Simulation summary

At the r2SCAN level, Sc5PSe4 [I4/m, no. 87] (at a pressure of 4 GPa) shows a volume strain ε_V of -4.205 %.